DFT results

When monoclinic BeCuGaTe<sub>3</sub> (space group Cm) is calculated with revPBE0+SOC, the computed band gap is 1.71 eV.